crystal	space group	case	method	remark	result	experimental value
Te2S	C2, no. 5	-	PBE+D3(BJ)	-	hole conductivity effective mass (directional harmonic mean) 0.176 m₀; polycrystalline shear modulus in the Voigt-Reuss-Hill approximation 20.72 GPa; isotropic Young's modulus in the Voigt–Reuss–Hill (VRH) scheme 51.32 GPa; highest Γ-point phonon frequency of the simulation cell 211.2 1/cm; Hill-averaged Poisson ratio 0.239	-
Mo	-	neutral vacancy, 32-atom host supercell, chemical potentials taken from the elemental phases	MEAM (force field)	-	E_f 3.17 eV	Mo (bcc, Im-3m): vacancy formation energy = 3.24 eV (quenched resistivity)
MnRuP2 (001) surface	P2_1/m, no. 11	6.0-Å-thick slab	PBEsol	doubtful	vacuum work function 5.09 eV	-
GeSiO4	P-421m	-	MACE-MPA-0 (machine-learned potential)	-	average volume per atom 8.9 Å³/atom	-
Y2Sc2InN5	R-3m, no. 166	-	MACE-MPA-0+D3(BJ) (machine-learned potential)	-	ΔE_f -1.53 eV per atom	-
CaMnCoP2	I-4m2, no. 119	neutral Mn-site vacancy, 25-atom host supercell, chemical potentials taken from the elemental phases	MS2	doubtful: it includes the strain energy of another functional's geometry	E_f 0.81 eV	-
ordered AlAs0.5Sb0.5 (11-20) surface	R3m, no. 160	8.4-Å-thick slab	optB88-vdW	-	ionization energy 5.31 eV	-
SrAg2AlSb (100) surface	I4mm, no. 107	6.7-Å-thick slab	LDA	-	mean distance to the closest neighbouring atom 2.702 Å; extent of the slab's atomic coordinates along the surface normal 5.094 Å; smallest interatomic separation 2.470 Å	-
GeSiN2O (010) surface	Cm, no. 8	4.5-Å-thick slab	HSEsol	-	ionization energy 7.14 eV	-
Ge3Si2C	Cm, no. 8	As on the Ge site (next to 1 C), 1 in every 18 substituted	GFN1-xTB (tight binding)	-	DOS near E_F (about ±0.4 eV) 0.106 states/eV per atom	-
Cd3ZnSe2Te2	Cm, no. 8	-	HSE06@PBE	-	theoretical energy band gap 1.10 eV	-
HfTi2N3	I4/mmm	(110) surface, 6.5 Å film	PBEsol	-	vacuum work function 2.65 eV	-
NiFe (110) surface	P4/nmm, no. 129	5.3-Å-thick slab	LDA	-	vacuum work function 4.62 eV	-
φ-AgIn2	-	-	PW91	-	DOS near E_F (about ±0.2 eV) 0.412 states/eV per atom	-
TiTaC	-	(11-20)-cut slab, thickness ~9 Å, V replacing the outermost Ta atoms	PBE	-	DOS near E_F (about ±0.2 eV) 0.813 states/eV per atom	-
AcH2 (111) surface	Fm-3m, no. 225	6.7-Å-thick slab	LDA+SOC	-	surface energy per unit area 0.76 J/m2	-
CaCl2	Fm-3m, no. 225	-	PBEsol	-	ΔE_f -2.44 eV per atom	CaCl2 (deformed rutile, Pnnm): formation enthalpy = -796 kJ/mol (298 K)
SiP	-	ultrathin sheet	SCAN	-	ionization energy 6.10 eV	-
ThCr2Si2-type BaRu2As2 (101) surface	-	11.9-Å-thick slab	r²SCAN	-	vacuum work function 4.20 eV	-
FeTi2S2Se2 (001) surface	C2/m, no. 12	15.7-Å-thick slab	PBE	doubtful	vacuum work function 4.78 eV	-
SrPd2BiP (110) surface	I4mm, no. 107	4.4-Å-thick slab	optB88-vdW	-	vacuum work function 3.82 eV	-
GeSb2Se2Te2	R3m	sheet, 2 layers	optB88-vdW	-	cleavage energy E_cl 0.43 J/m2	-
ordered Zr0.5Ti0.5Si (010) surface	P2_1/m, no. 11	3.7-Å-thick slab	PBEsol	-	DOS near E_F (about ±0.2 eV) 0.750 states/eV per atom	-
Li3Cl2I	I4/mmm	-	LDA	-	average volume per atom 19.0 Å³/atom	-